Simulation summary

| Crystal | Space group | System | Method | Work function [eV] |
|---|---|---|---|---|
| VSn(0 0 1) surface | I4/mmm, No. 139 | 14.8 Å thick film | BEEF-vdW | 4.5 |